Task: estimate the r²SCAN result for tetragonal (P42/nmc) ZrO2 with Si on 3.12% of the cation sites and Sn on 3.12% of the cation sites (stress-free, one quasi-random Zr30SiSnO64 cell) (remark: not checked against measurements).
Answer: mean optical dielectric constant 4.99

Task: estimate the LDA result for polar o-HfO2 co-doped on the cation sublattice with Ca (6.25%) and Nb (12.5%) (stress-free, Hf26Nb4Ca2O64 SQS supercell, one configuration) (remark: not checked against measurements).
Answer: mean optical dielectric constant 5.35

Task: estimate the PBEsol result for P42/nmc-phase Hf0.5Zr0.5O2 whose cation sites are 6.25% Ag and whose O sites are 4.69% vacant, the vacancies compensating the dopant (stress-free, Hf15Zr15Ag2O61 SQS supercell, one configuration) (remark: not checked against measurements; the tetragonal cell is distorted, and is tetragonal only on average).
Answer: mean optical dielectric constant 5.29

Task: estimate the r²SCAN result for strontium-doped tetragonal Hf0.5Zr0.5O2 (P42/nmc), 3.12% of cation sites, with O vacancies on 1.56% (compensating) plus 3.12% (uncompensated) of O sites (stress-free, Zr16Hf15SrO61 SQS supercell, one configuration) (remark: not checked against measurements; the tetragonal cell is distorted, and is tetragonal only on average).
Answer: mean optical dielectric constant 5.27

Q: What does HSE06 give for P42/nmc-phase Hf0.75Zr0.25O2 whose cation sites are 12.5% Y and whose O sites are 3.12% vacant, the vacancies compensating the dopant (stress-free, Hf21Zr7Y4O62 SQS supercell, one configuration) (remark: not checked against measurements)?
A: The mean optical dielectric constant is 4.42.

Q: What does r2SCAN+rVV10 give for C-doped monoclinic HfO2 (P21/c) with C on 1.56% of anion sites and charge-compensating vacancies on 1.56% of O sites (Hf32CO62 supercell, zero stress) (remark: not checked against measurements)?
A: The mean optical dielectric constant is 4.68.

Task: estimate the r²SCAN result for monoclinic (P21/c) Hf0.25Zr0.75O2 with Y on 6.25% of the cation sites and compensating vacancies on 1.56% of the O sites (stress-free, one quasi-random Zr23Hf7Y2O63 cell) (remark: not checked against measurements).
Answer: mean optical dielectric constant 4.69

Task: estimate the PBEsol result for monoclinic (P21/c) ZrO2 with Y on 6.25% of the cation sites and Cl on 3.12% of the anion sites (stress-free, one quasi-random Zr30Y2O62Cl2 cell) (remark: not checked against measurements).
Answer: mean optical dielectric constant 5.33

Q: What does HSE06 give for the tetragonal P42/nmc phase of ZrO2 with Y (12.5% of cation sites) and Si (6.25% of cation sites), charge-balanced by vacancies on 3.12% of the O sublattice (stress-free, Zr26Y4Si2O62 SQS supercell, one configuration) (remark: not checked against measurements; the tetragonal cell is distorted, and is tetragonal only on average)?
A: The mean optical dielectric constant is 4.43.

Q: What does PBEsol give for (Ba, Mo)-codoped t-ZrO2 (P42/nmc) with dopants on 3.12% and 3.12% of cation sites, respectively (stress-free, Zr30BaMoO64 SQS supercell, one configuration) (remark: not checked against measurements)?
A: The mean optical dielectric constant is 5.59.

Task: estimate the PBEsol result for polar o-Hf0.5Zr0.5O2 co-doped on the cation sublattice with Y (6.25%) and P (6.25%) (stress-free, Hf14Zr14Y2P2O64 SQS supercell, one configuration) (remark: not checked against measurements).
Answer: mean optical dielectric constant 5.10

Q: What does r²SCAN give for tetragonal (P42/nmc) Hf0.5Zr0.5O2 with Tm on 12.5% of the cation sites and compensating vacancies on 3.12% of the O sites (stress-free, one quasi-random Hf14Zr14Tm4O62 cell) (remark: not checked against measurements; the tetragonal cell is distorted, and is tetragonal only on average)?
A: The mean optical dielectric constant is 4.79.

Task: estimate the LDA result for polar o-HfO2 co-doped on the cation sublattice with Ca (3.12%) and Ta (6.25%) (stress-free, Hf29Ta2CaO64 SQS supercell, one configuration) (remark: not checked against measurements).
Answer: mean optical dielectric constant 5.20

Q: What does LDA give for (Y, P)-codoped t-Hf0.5Zr0.5O2 (P42/nmc) with dopants on 3.12% and 3.12% of cation sites, respectively (stress-free, Hf15Zr15YPO64 SQS supercell, one configuration) (remark: not checked against measurements)?
A: The mean optical dielectric constant is 5.30.

Q: What does PBEsol give for Al-substituted polar orthorhombic ZrO2 with Al on 12.5% of cation sites and 3.12% of the O sites vacant to compensate it ((001) film, equibiaxial strain +2%, one SQS realization, cell contents Zr28Al4O62) (remark: not checked against measurements; the polar phase is strongly distorted; a more distorted form of the stress-free polar phase is lower)?
A: The mean optical dielectric constant is 5.18.

Q: What does LDA give for P42/nmc-phase Hf0.5Zr0.5O2 whose cation sites are 6.25% Tb and whose O sites are 1.56% vacant, the vacancies compensating the dopant (stress-free, Hf15Zr15Tb2O63 SQS supercell, one configuration) (remark: not checked against measurements)?
A: The mean optical dielectric constant is 5.35.